Simulation summary

CsTaCl₆ (caesium hexachlorotantalate) (space group P6₃mc) | r²SCAN | atomic volume 35.0 Å3/atom
strontium hafnium oxide (SrHf₄O₉) (space group I4̄) | r²SCAN | atomic volume 12.2 Å3/atom
potassium copper titanium sulfide (KCuTiS₃) (space group Cmcm) | GGA-PBE | atomic volume 20.6 Å3/atom
ThNiPN (space group P4/nmm) | r²SCAN | atomic volume 16.4 Å3/atom